Simulation summary

Q: What does PBE give for NaAu4Hg2 (space group R-3m)?
A: The total magnetic moment per atom is 0.00 μ_B/atom.

Task: estimate the r²SCAN+rVV10 result for Ba(BF4)2 (space group C2/m) (remark: without LO-TO splitting).
Answer: highest Γ-point phonon frequency 1113 cm⁻¹

Task: estimate the optB86b-vdW result for BiTi2NCl2 (space group P2/m).
Answer: volume 20.0 Å^3/atom

Task: estimate the r2SCAN result for Ca2MgGaN3 (space group Cm).
Answer: static relative permittivity 14.7

Experimentally, MoB2 (P6/mmm) has a density of 7.78 g/cm³ (AlB2 type, X-ray density).
Task: estimate the r2SCAN result for α-MoB₂.
Answer: ρ 7.43 g/cm3, energy relative to the most stable decomposition products 176 meV atom⁻¹ and Fermi-level density of states 0.49 per eV per atom

Task: estimate the r2SCAN result for PaTiTc₂ (space group Fm3̄m).
Answer: ΔHf -0.36 eV per atom

Q: What does r²SCAN with independent particles and G0W0's gap, at 1064 nm give for SrGaSnH (space group P3m1)?
A: The birefringence at 1064 nm (if below the direct band gap) is 0.884 and the n at 1064 nm (for ħω < direct Eg) is 3.86.

Q: What does r2SCAN give for TbNbRu2 (space group Fm-3m)?
A: The ρ is 10.83 g/cm3, the energy relative to the most stable decomposition products is 68 meV atom⁻¹ and the Fermi-level density of states is 0.19 per eV per atom.

Task: estimate the PBEsol result for Sc2Mg3Cd3 (space group R3m).
Answer: ρ 5.03 g/cm3 and Fermi-level density of states 0.42 per eV per atom

Task: estimate the r²SCAN+rVV10 result for Lu2AgCuTe4 (space group P-4).
Answer: lowest optical phonon frequency ω_opt(Γ) 39 cm⁻¹ and highest phonon frequency 175 cm⁻¹

Task: estimate the r²SCAN+rVV10 result for Mo₂Se₃S (space group P6̄m2).
Answer: ΔHf -0.79 eV per atom

Task: estimate the r2SCAN result for PbP (space group P6̄m2).
Answer: total magnetic moment per atom 0.00 μ_B/atom

Task: estimate the r2SCAN result for In2SiF6 (space group Fm-3m).
Answer: volume 16.7 Å^3/atom

Task: estimate the HSE06 result for Li4AlH3O2 (space group R-3m).
Answer: theoretical energy gap 5.11 eV

Task: estimate the r2SCAN result for SrIrH₇ (space group P2₁2₁2₁).
Answer: ΔHf -0.45 eV per atom

Task: estimate the isotropic Eliashberg theory in r²SCAN result for ScAu₂ (space group I4/mmm).
Answer: Tc (iso. Eliashberg, r2SCAN) 0.0 K